DFT results

## α-Al2O3 (space group R-3c), C–La defect pair (C(O)–La(Al)), charge +1, spin 1/2, about C1 symmetry, nucleus: Al with 4 O at 1.75 to 2.14 Å and 1 C at 1.94 Å, 1.94 Å from the atom with the most spin
HSE results
remark: this charge is never the stable one; the isotropic part lacks core polarization
²⁷Al Fermi contact coupling A_iso: 84.0 MHz
²⁷Al anisotropic hyperfine constant b (A∥ = a + 2b): 8.24 MHz

## monoclinic HfO2 (space group P21/c), Si–W defect pair (Si(Hf)–W(Hf)), total magnetic moment 1 μB for q = +1 and 2 μB for q = 0, metastable configuration at q = +1
HISS results
remark: the host also self-traps holes; such values missed their lab check
vertical photoluminescence energy for hole capture at charge 0: 2.79 eV
optical ionization energy (vertical) for hole detrapping from charge +1: 4.77 eV

## dissociation of adsorbed MoF5 into adsorbed MoF4 and F on CO-precovered Mo(110) (10.7 CO per nm²), periodic surface cell of 1.12 square nanometres
optB88-vdW//rev-vdW-DF2 results
remark: the same calculation in rev-vdW-DF2 missed its lab check on clean surfaces' barriers; it binds differently on the clean surface
TS energy shift, covered minus clean surface, gas-referenced: 2.85 eV

## bare RuAl(110), ordered monolayer of the amine C8H19N (R-NH2 → RNH2*, R = octyl)
optB88-vdW on rev-vdW-DF2 geometries results
remark: this kind of calculation missed its lab check; r2SCAN+rVV10's magnetism here may be an artefact
surface density that minimises the energy per adsorbed molecule (3.19, 3.99 and 5.32 compared): 3.19 molecules/nm²

## Ti (space group P63/mmc), interstitial P, most stable position, P coordination: 6 Ti, P source: P2(g)
RPBE on rescaled r2SCAN geometries results
remark: not checked against measurements
solution energy E_sol excluding zero-point energy: -1.63 eV
dissolution energy with r2SCAN zero-point correction: -1.58 eV

## amorphous InGaZnO_x (In/Ga/Zn molar ratio 2/3/1), O atom (bonded to 1 In and 2 Ga at 1.93 to 2.17 Å), no defects, quench #4
HSE06 on r2SCAN geometries results
remark: such values missed their lab check; a learned potential made the glass
¹⁷O quadrupole coupling C_Q (eQV_zz/h): 2.12 MHz

## bare Ni(111) substrate, ordered monolayer of the phosphonic acid C7H9O3P (R-PO(OH)2 → RPO3H* + ½ H2, R = benzyl), packing density 3.85 molecules/nm², 2 per supercell
BEEF-vdW on rev-vdW-DF2 geometries results
remark: this kind of calculation missed its lab check; such changes were mostly too negative
work function difference (coated minus uncoated): -1.64 eV

## ordered Hf0.5Zr0.5O2 (space group Pc), W–O defect pair (W(Hf)–O(i)), polar orthorhombic phase, Hf and Zr in alternate (001) planes, charge +1, spin 1/2, about C1 symmetry, nucleus: Hf with 7 O at 2.02 to 2.25 Å, 3.14 Å from the atom with the most spin
PBEsol on HSE06 geometries results
remark: hardly checked against measurements for such a metal; this charge is never the stable one; the isotropic part lacks core polarization
A_iso(¹⁷⁷Hf): -1.25 MHz
dipolar ¹⁷⁷Hf hyperfine coupling constant T (A∥ = a_iso + 2T): -0.22 MHz

## hafnon (HfSiO4), Ti-on-Hf substitution, charge -2, spin 1, about Cs symmetry, nucleus: Si with 4 O at 1.60 to 1.64 Å, 3.66 Å from the atom with the most spin, mean of 2 alike
HSE results
remark: the isotropic part lacks core polarization
²⁹Si HFC Axx (principal value of smallest magnitude): -1.36 MHz
²⁹Si principal hyperfine coupling constant (intermediate in magnitude): -1.94 MHz
²⁹Si principal hyperfine coupling constant of largest magnitude: -2.41 MHz

## 1L-ZrS2 on polar 1L-CuGaP2Se6, √3×√3-on-1×1 heterostructure, rotation angle θ = 30°, misfit strain in the polar layer, which is polarized away from the ZrS2 on its Cu-free side
rev-vdW-DF2 with spin-orbit coupling results
remark: not checked against measurements
minus the ionization energy referenced to the upper vacuum level, at Γ of the folded supercell zone: -5.928 eV
VBM weight on layer 1 from the bottom: 100 %
VBM weight on layer 2 from the bottom: 0.00 %
CBM at supercell M, relative to the vacuum level on the upper side: -5.503 eV
proportion of the conduction-band-edge state localised in layer 1 from the bottom: 3 %
proportion of the conduction-band-edge state localised in layer 2 from the bottom: 97 %

## GaAlAs2:Zn (P-4m2, [Zn] = 3.4×10²⁰ cm⁻³, 3.12% of Ga sites), long-range-ordered alloy, regularly spaced neutral dopants, constrained to the pristine r2SCAN cell, no SO coupling
LAK on r2SCAN geometries results
remark: not checked against measurements
E_VBM − EF: 0.116 eV
E_CBM − EF: 1.905 eV

## bare w-ZnO(10-10), C atom (in C4H10N; bonded to 2 H, N and C; one of 2 alike) of the adsorbed product of the step SiH2(NEt2)2 → SiH2(NEt2)* + NEt2*, surface coverage 0.75 nm⁻²
HSE06 ΔSCF on r2SCAN+rVV10 geometries results
remark: not checked against measurements; the product may have lower forms
ΔEB(C 1s) relative to gas-phase bis(diethylamino)silane (C bonded to 2 H, N and C): -0.98 eV

## CH2CNH adsorbed on Al/Cu-terminated η2-CuAl(001) (axes b < c < a)
rev-vdW-DF2 results
adsorption-induced change in zero-point energy: 0.1 eV
net adsorbate charge (Bader partitioning of the electron density): -1.59 e
work function change upon adsorption at one adsorbate per 1.23 nm²: -0.08 eV
highest-frequency harmonic mode of the adsorbate: 3255 cm^-1

## reaction of Si(NH2)F2-NHSiH3 (Si3N4 cluster model) with two HF in water to break the Si–N bond, microsolvated by 3 additional H2O, c(preassociated etchant) = 1 mol/L, associative path
ωB97M-V/SMD//B3LYP-D4 results
remark: this method missed its lab check; no saddle was found, so a constrained structure stands in for it
ΔG(TS4) vs. separated reactants (Si–N cleavage, 25 °C): -68.8 kJ mol⁻¹

## GaAs, Ga–Ga defect pair (Ga(As)–Ga(As)), charge -1, spin 1/2, about C1 symmetry, nucleus: Ga with 4 Ga at 2.37 to 2.53 Å, part of the defect, 3.59 Å from the atom with the most spin
HSE results
remark: sensitive to the k-mesh
local spin population from Voronoi analysis: -0.001 electrons

## the aqueous cleavage of the Al-P bond of AlCl2(H2O)-PH2 (a cluster model of AlP) by acid hydrolysis with H3O⁺, 3 further explicit waters, etchant at 1 mol/L, hydrolysis
LC-ωPBE-D3(BJ)/SMD//B3LYP-D4 results
remark: this method missed its lab check; includes the metal's uptake of water; the metal may hold too few waters
ΔG of the reactant complex vs. separated reactants (25 °C): 18.0 kJ mol⁻¹
free energy of TS1 (H transfer) relative to isolated reactants at 25 °C: 34.7 kJ mol⁻¹
Gibbs energy of the reaction intermediate referenced to the infinitely separated reactants (bond still intact, nothing newly coordinated to the metal except water, 25 °C): -73.2 kJ mol⁻¹
ΔG of the product complex vs. separated reactants (25 °C): -89.5 kJ mol⁻¹